Computed values

crystal, space group, system, method, remark, result, measured
orthorhombic SrVNO2, "Ima2, No. 46", -, DFT (r2SCAN), -, computed smallest valence-to-conduction band gap at the same k-point 1.721 eV, -
tetragonal AgNiP, "I4/mmm, No. 139", -, PET-OMat-S (machine-learned potential), without LO-TO splitting, ω_max(Γ) 312 cm⁻¹, -
wurtzite silicon carbide, -, started as wurtzite, DFT (r2SCAN), -, shear modulus (VRH average) 202.4 GPa; polycrystalline Young's modulus (Hill) 468.5 GPa; C11 535.5 GPa; C12 105.9 GPa; C13 47.42 GPa, "SiC (6H, P63mc): Young's modulus = 450 GPa (approximate value); SiC (phase not stated): shear modulus = 169 GPa (296 K, listed among synthetic fibers)"
B-tantalum(V) oxide, "C2/c, No. 15", -0.5% biaxial strain in the (001) plane, DFT (r2SCAN), -, low-frequency dielectric constant 31.0, unstrained Ta2O5 (phase not stated): static permittivity = 24 (approximate value)
orthorhombic Ru3AuAl4, "Pmmm, No. 47", -, DFT (r2SCAN), -, bulk resistivity at room temperature 4.2 μΩ-cm, -
tetragonal B5N4As, "I-4, No. 82", -, DFT (LDA), -, computed smallest valence-to-conduction band gap at the same k-point 3.388 eV, -
triclinic Zn4SeS3Cl4, "P1, No. 1", -, TASK, doubtful, hole effective mass (harmonic mean over directions) 1.394 m0, -
monoclinic In5GaAs2P2Sb2, "C2, No. 5", -, MACE-MPA-0+D3(BJ) (machine-learned potential), -, volume 28.5 A^3/atom, -